Calculated properties

We ran r²SCAN on a Zn atom (neighbours O at 1.92, 2.00 and 2.09 Å; H at 1.67 Å; nearest metal Zn at 2.87 Å; 1.67 Å from the defect) at an O vacancy holding two H (charge +2; as one H on metal and a hydroxyl; the missing O was bonded to 4 Zn; nearest metals Zn at 1.9 Å, Zn at 1.9 Å, Zn at 2.3 Å, Zn at 2.9 Å and Zn at 3.1 Å) in amorphous Ga-Zn oxide (Ga:Zn = 1:5) (remark: such values missed their lab check; a learned potential made the glass) and found that its ⁶⁷Zn quadrupolar coupling constant C_Q is 19.0 MHz and its η_Q is 0.26.
When a Zn atom (bonded to 3 O at 1.89 to 1.93 Å) in amorphous indium zinc oxide with an atomic In:Zn ratio of 1:2 (defect-free, melt-quenched sample 7) is calculated with r²SCAN (remark: such values missed their lab check; a learned potential made the glass), the ⁶⁷Zn quadrupolar coupling constant C_Q is 51.6 MHz and the η_Q is 0.17.
When a Zn atom (bonded to 4 O; 3.92 Å from the defect) at an O vacancy with one H 2.4 Å away (charge -1; as H on metal; the missing O was bonded to 1 Ga and 2 Zn; the metals nearest to the vacant site are Ga at 1.4 Å, Zn at 1.6 Å, Zn at 1.7 Å, Ga at 3.3 Å and Ga at 3.4 Å) in amorphous gallium zinc oxide with an atomic Ga:Zn ratio of 1:1 is calculated with LAK on r²SCAN geometries (remark: such values missed their lab check; a learned potential made the glass; metals trap two of the electrons), the ⁶⁷Zn quadrupolar coupling constant C_Q is -8.1 MHz.
We ran HSE06 on r²SCAN geometries on a Zn atom (bonded to 5 O; 3.46 Å from the defect) at interstitial H (charge -1; as H on metal; nearest metals Zn at 1.7 Å, Zn at 1.7 Å, Zn at 1.7 Å, Zn at 3.3 Å and Zn at 3.4 Å) in amorphous indium zinc oxide with an atomic In:Zn ratio of 1:5 (remark: such values missed their lab check; a learned potential made the glass; usually not the lowest form at this charge) and found that its ⁶⁷Zn quadrupolar coupling constant C_Q is -13.6 MHz.